{"compound": "CsCaI3", "space_group": "R-3c", "system": "neutral I interstitial, 30-atom cell, from the pure elements", "method": "r2SCAN+rVV10", "remark": "doubtful: it includes the strain energy of another functional's geometry", "formation energy [eV]": 0.58}
{"compound": "Hf3ZrS4Se4", "space_group": "P2/m", "system": "neutral Hf vacancy (site 2 of 3), 24-atom cell, from the pure elements", "method": "MACE-MPA-0 (machine-learned potential)", "remark": "doubtful: it includes the strain energy of another functional's geometry", "formation energy [eV]": 6.39}
{"compound": "CoFeMn₁₄", "space_group": "P4/mmm", "system": "neutral vacancy on the Mn sublattice (site 2 of 5), 32-site supercell, all Δμ = 0 relative to the elemental phases", "method": "PBEsol", "remark": "doubtful: two programs disagree under PBEsol", "formation energy [eV]": 2.68}
{"compound": "ZrCuGa", "space_group": "F-43m", "system": "neutral Zr vacancy, 48-atom cell, from the pure elements", "method": "r2SCAN+SOC", "formation energy [eV]": 4.31}
{"compound": "W₂TaN₃", "space_group": "P3m1", "system": "neutral vacancy on the N sublattice (site 4 of 6), 48-site supercell, all Δμ = 0 relative to the elemental phases", "method": "OFR2", "remark": "doubtful: it includes the strain energy of another functional's geometry", "formation energy [eV]": 1.97}
{"compound": "Ni₉Hf₂Y", "space_group": "C2/m", "system": "neutral Hf-on-Ni antisite defect (site 3 of 3), 36-site supercell, all Δμ = 0 relative to the elemental phases", "method": "rMS-RPBEl", "remark": "doubtful: it includes the strain energy of another functional's geometry", "formation energy [eV]": 0.89}
{"compound": "Al₂GaInP₄", "space_group": "I4̄2m", "system": "neutral vacancy on the P sublattice, 40-site supercell, all Δμ = 0 relative to the elemental phases", "method": "PBEsol", "formation energy [eV]": 3.50}
{"compound": "MnLiNaS₂", "space_group": "P1", "system": "neutral vacancy on the Li sublattice, 30-site supercell, all Δμ = 0 relative to the elemental phases", "method": "r2SCAN", "formation energy [eV]": 3.29}
{"compound": "AlZn₂Ag₄", "space_group": "Cmmm", "system": "neutral Ag self-interstitial, 28-site supercell, all Δμ = 0 relative to the elemental phases", "method": "PBEsol", "remark": "doubtful: the cells may differ in a second way, such as a distortion that only some of them made, so their differences needn't come from the stated change", "formation energy [eV]": -0.57}
{"compound": "ScCaSe₂", "space_group": "P4/nmm", "system": "neutral C interstitial, 32-site supercell, all Δμ = 0 relative to the elemental phases", "method": "rVV10", "remark": "doubtful: it includes the strain energy of another functional's geometry", "formation energy [eV]": 2.26}
{"compound": "Pd₁₄MnTi", "space_group": "P4/mmm", "system": "neutral vacancy on the Pd sublattice (site 2 of 5), 32-site supercell, all Δμ = 0 relative to the elemental phases", "method": "MACE-MPA-0 (machine-learned potential)", "formation energy [eV]": 1.07}
{"compound": "HfAuAl", "space_group": "P63/mmc", "system": "neutral Hf vacancy, 36-atom cell, from the pure elements", "method": "BEEF-vdW", "remark": "doubtful: it includes the strain energy of another functional's geometry", "formation energy [eV]": 1.14}
{"compound": "Sc₆As₂Te₃Se", "space_group": "C2/m", "system": "neutral vacancy on the Sc sublattice (next to 1 As, 2 Se and 3 Te), 36-site supercell, all Δμ = 0 relative to the elemental phases", "method": "HSE06", "remark": "doubtful: it includes the strain energy of another functional's geometry", "formation energy [eV]": 0.86}
{"compound": "CaRhNiSi2", "space_group": "I-4m2", "system": "neutral Si vacancy, 25-atom cell, from the pure elements", "method": "PBEsol", "formation energy [eV]": 2.84}
{"compound": "Ga₆In₂P₇As", "space_group": "Cm", "system": "neutral P-on-Ga antisite defect (site 4 of 4), 32-site supercell, all Δμ = 0 relative to the elemental phases", "method": "r2SCAN", "remark": "doubtful: it includes the strain energy of another functional's geometry", "formation energy [eV]": 2.89}
{"compound": "Zn₁₄AgHf", "space_group": "Amm2", "system": "neutral Ag-on-Zn antisite defect (next to 11 Zn), 32-site supercell, all Δμ = 0 relative to the elemental phases", "method": "PET-OMAD-S (machine-learned potential)", "formation energy [eV]": -0.19}
{"compound": "TlLa₃C", "space_group": "Pm3̄m", "system": "neutral vacancy on the C sublattice, 35-site supercell, all Δμ = 0 relative to the elemental phases", "method": "PET-OMAD-S (machine-learned potential)", "formation energy [eV]": -0.76}
{"compound": "high-pressure hexagonal dilithium carbonate", "system": "neutral vacancy on the C sublattice, 36-site supercell, all Δμ = 0 relative to the elemental phases", "method": "LDA", "remark": "doubtful: it includes the strain energy of another functional's geometry", "formation energy [eV]": 6.19}
{"compound": "Cu₂Au₅Mn", "space_group": "Pbam", "system": "neutral vacancy on the Au sublattice (site 2 of 3), 32-site supercell, all Δμ = 0 relative to the elemental phases", "method": "MACE-MPA-0 (machine-learned potential)", "formation energy [eV]": 0.70}
{"compound": "PbLi₂GeCl₆", "space_group": "R3", "system": "neutral Ge-on-Li antisite defect (site 2 of 2), 40-site supercell, all Δμ = 0 relative to the elemental phases", "method": "HSE06", "formation energy [eV]": 5.16}
{"compound": "Au₄GeSb₃", "space_group": "Pm3̄m", "system": "neutral Ge-on-Au antisite defect (next to 6 Sb), 32-site supercell, all Δμ = 0 relative to the elemental phases", "method": "LAK", "remark": "doubtful: it includes the strain energy of another functional's geometry", "formation energy [eV]": 0.42}
{"compound": "CdSnZn2O4", "space_group": "Pm", "system": "neutral Zn-on-Sn antisite, 32-atom cell, from the pure elements", "method": "vdW-DF-cx", "remark": "doubtful: a label or description may not fit the structure that was computed", "formation energy [eV]": 0.57}
{"compound": "ZnAg₂Cl₄", "space_group": "I4̄", "system": "neutral Ag-on-Zn antisite defect, 35-site supercell, all Δμ = 0 relative to the elemental phases", "method": "PET-OMat-S+D3(BJ) (machine-learned potential)", "formation energy [eV]": 2.36}
{"compound": "Nb14RuPt", "space_group": "Cmmm", "system": "neutral Pt-on-Nb antisite (site 2 of 6), 32-atom cell, from the pure elements", "method": "MACE-MPA-0 (machine-learned potential)", "formation energy [eV]": -1.18}